## C on Si's site with added H near the interface of nitrided SiO2 on 4H-SiC(11-20), 6.8 Å into the 4H-SiC from interface 1
hybrid DFT (HSE06) results
remark: one site in one model; the passivant doesn't stay bonded at the defect
net spin moment, q = +1: 0.00 μB